Compound	Symmetry	Case	Functional	Result
Hf2ZrS4Te2	C2/m, no. 12	-	r²SCAN+D3(BJ)	ΔHf -1.57 eV atom⁻¹
L21 TiMn2Al	-	aluminum-site tin, substituted fraction x = 1/8	PET-OMat-S (machine-learned potential)	substitutional energy 0.76 eV